Simulation summary

Hg in Fm-3m by r2SCAN+rVV10 -> density 13.50 g/cm³, cohesive energy 0.73 eV/atom, states at Fermi level 0.338 per eV per atom [lab value: Hg (solid, R-3m): density = 14.193 g/cm³ (solid at melting point), cohesive energy = 0.694 eV per atom (sublimation energy)]
MgCr2Te3 in P6_3/mmc by DFT (r2SCAN) -> formation energy -0.55 eV/atom
GaP, doped with 10^17 cm⁻³ Be, grown at 900 °C with anion share 0.5 by r2SCAN -> log10 of the holes per cm³ 16.98, acceptor level 0.0392 eV, supersaturation -1.34 eV
Ti3Nb2Ge3 in P3 by DFT (r2SCAN) -> formation energy -0.65 eV/atom